An In atom (neighbours O at 2.10, 2.11, 2.14, 2.21 and 2.38 Å; nearest metal Zn at 2.75 Å; 5.88 Å from the defect) at an O vacancy holding one H (charge 0; as H on metal; the missing O was bonded to 2 In and 1 Ga; nearest metals Ga at 1.6 Å, In at 2.3 Å, In at 3.2 Å, Ga at 3.3 Å and In at 3.6 Å) in amorphous InGaZnO4 of low density (4.75 g/cm³) was studied in LAK on r²SCAN geometries (remark: a learned potential made the glass; this form is never the stable one in HSE06), where its l = 0 component of the spin population in the atom's PAW augmentation sphere equals 0.003 electrons, its p-orbital spin population in the atom's PAW sphere equals 0.003 electrons and its d-orbital spin population in the atom's PAW sphere equals 0.001 electrons.